GaIn2Rh4Ti [No. 123]; PBEsol; average DOS within approximately ±0.4 eV of the Fermi level 0.515 states/eV per atom
Hf5Ru6Sn [Immm], Sc substituting for Hf (site 2 of 3), 5% Sc; r2SCAN; average DOS within approximately ±0.4 eV of the Fermi level 0.138 states/eV per atom
PdLa4PSeS [No. 10]; r2SCAN; average DOS within approximately ±0.4 eV of the Fermi level 0.636 states/eV per atom; VRH shear modulus G 31.48 GPa; Young's modulus (Voigt–Reuss–Hill average) 82.41 GPa; formation energy referenced to the P2/m phases of La4PdPS2 and La4PdPSe2 1.530 meV/atom; ν_VRH 0.309; longitudinal wave velocity of the polycrystalline aggregate 4.340 km s⁻¹
MoWTi2S8 [No. 25]; r2SCAN+SOC; average DOS within approximately ±0.4 eV of the Fermi level 0.496 states/eV per atom
TiRh3 [Pm-3m], Y substituting for Ti, 25% Y; HSE06; average DOS within approximately ±0.4 eV of the Fermi level 0.604 states/eV per atom
NiAs-type TiSe [P63/mmc], S substituting for Se, 1 in 18; r2SCAN (remark: doubtful: the average over energy may be far from the value at the Fermi level itself, and can even change the other way); average DOS within approximately ±0.4 eV of the Fermi level 0.678 states/eV per atom
Hf3TiSe5Te3 [P3m1], Sb substituting for Se (site 5 of 5), 20% Sb; rev-vdW-DF2; average DOS within approximately ±0.4 eV of the Fermi level 0.365 states/eV per atom
Mo2Nb2S7Se [No. 156], Br_S (site 1 of 7), sublattice concentration 1/21; r2SCAN; average DOS within approximately ±0.4 eV of the Fermi level 0.331 states/eV per atom